Within PBEsol + spin-orbit coupling, ThGeSe (I4/mmm) is found to have a plasma frequency ω_p of 4.0 eV, a Fermi velocity v_F (rms) of 0.78 ×10⁶ m/s, a density of states at the Fermi level for both spins of 0.24 per eV per atom, a dimensionless electron–phonon coupling (EPC) strength λ of 0.47, a λ_tr of 0.64 and a median phonon energy weighted by α_tr²F(ω)/ω of 8.7 meV.
Within DFT-PBEsol, intermetallic MnPt₃ (I4/mmm) is found to have a plasma frequency per spin channel of 2.6 eV, a density of states at the Fermi level per spin of 0.40 per eV per atom, an EPC constant λ (each spin) of 0.27 and a spin-resolved λ_tr (either spin channel) of 0.27.
Within DFT (r2SCAN), intermetallic TaNb₂Mo₃ (P4/mmm) is found to have a ħω_p,a of 8.1 eV and a ħω_p,c of 7.4 eV.
the barium ruthenium phosphide BaRu₂P₂ (I4/mmm) was studied in DFT (r2SCAN), where its ħω_p,a equals 3.7 eV and its ħω_p,c equals 2.6 eV.
Within PBEsol + spin-orbit coupling, intermetallic W₃Mo (Immm) is found to have a plasma frequency ω_p of 7.1 eV, a Fermi velocity v_F (rms) of 0.83 ×10⁶ m/s, an Allen–Dynes logarithmically averaged phonon energy of 20 meV, a coupling-weighted RMS phonon energy of 22 meV, a λ⟨ω²⟩ of 140 meV² and a median phonon energy weighted by α²F(ω)/ω of 21 meV.
intermetallic CaAu₄Cd₂ (I4/mmm) was studied in DFT (r2SCAN), where its plasma frequency ω_p equals 5.6 eV, its Fermi velocity v_F (rms) equals 0.92 ×10⁶ m/s, its Allen–Dynes logarithmically averaged phonon energy equals 7.8 meV, its coupling-weighted RMS phonon energy equals 10 meV, its λ⟨ω²⟩ equals 35 meV² and its median phonon energy weighted by α²F(ω)/ω equals 7.1 meV.
Within DFT (r2SCAN), intermetallic ZrPtCu₄ (F4̄3m) is found to have a plasma frequency ω_p of 2.6 eV, a Fermi velocity v_F (rms) of 0.41 ×10⁶ m/s, an Allen–Dynes logarithmically averaged phonon energy of 14 meV, a coupling-weighted RMS phonon energy of 17 meV, a λ⟨ω²⟩ of 38 meV² and a median phonon energy weighted by α²F(ω)/ω of 14 meV.
Within PBEsol + spin-orbit coupling, Mg2Rh4GaSn (P4/mmm) is found to have a ħω_p,a of 4.4 eV and a ħω_p,c of 4.3 eV.